## hexagonal Sc5Ge3S (P63/mcm, #193)
r²SCAN results
resistivity at 300 K with current parallel to a: 110 micro-ohm cm
ρ_c(300 K): 98 micro-ohm cm

## monoclinic Nd2(SO4)3 (neodymium sulfate) (C2/c, #15)
r²SCAN results
remark: without LO-TO splitting
maximum zone-center phonon frequency (no LO-TO splitting): 1292 cm⁻¹

## Lu2CCl2 (R-3m)
r2SCAN + spin-orbit coupling results
remark: The undoped crystal's own electrons and holes change the coefficient by 10 μV/K or more up to 10¹⁹ per cm³ at 900 K, and the second set's often at heavier doping and lower temperature too. Those values hang on the gap, and on giving electrons and holes the same relaxation time. r2SCAN usually makes a gap too narrow. HSE06 gives these bands a gap of 1.68 eV
intrinsic conductivity normalised by the relaxation time τ at 600 K: 0.00035 ×10¹⁸ per Ω m s
intrinsic conductivity normalised by the relaxation time τ at 900 K: 0.027 ×10¹⁸ per Ω m s

## trigonal SnB2O3F2 (P31m, #157), at 600 K
r2SCAN+rVV10 results
median group speed of heat-carrying modes in the direction of best heat conduction: 2.4 km s⁻¹
median phonon lifetime (heat-carrying modes, κ_max direction): 3.0 ps

## monoclinic MnBO3 (C2/c, #15), at 300 K
r2SCAN+U results
lattice contribution to the thermal conductivity along a within one grain of size 100 nm: 9.3 W/(m·K)
intragranular κ_lat along the b axis (grain size 100 nm): 15 W/(m·K)
κ_L along c in a single 100 nm grain: 6.1 W/(m·K)

## γ-lead tetragermanate
r²SCAN results
C11: 174 GPa
C12: 75.5 GPa
C13: 90.0 GPa
C22: 183 GPa
C23: 82.6 GPa
C33: 236 GPa

## orthorhombic CdGeAsP (I212121, #24), hole carriers
HSE06 + spin-orbit coupling results
maximum S²σ/τ at 300 K: 8.4 ×10¹⁰ W/(m K² s)
maximum S²σ/τ at 600 K: 30 ×10¹⁰ W/(m K² s)
maximum S²σ/τ at 900 K: 54 ×10¹⁰ W/(m K² s)

## hexagonal CmCl3 (P63/m, #176), at 600 K
r²SCAN results
median mean free path of heat carriers: 9.0 nm
median phonon group velocity (heat-carrying modes): 1.8 km s⁻¹
κ-weighted median phonon relaxation time: 4.0 ps